{"compound": "monoclinic TiH2Te2", "space_group": "C2/m", "method": "r2SCAN+rVV10", "plasma frequency [eV]": 2.26, "root-mean-square Fermi velocity [×10⁵ m/s]": 4.04, "ρλ [×10⁻¹⁶ Ω m²]": 42.5, "plasma frequency along the direction where it is lowest [eV]": 0.11, "ωp,max [eV]": 2.78, "ρλ product along the best axis [×10⁻¹⁶ Ω m²]": 28.2}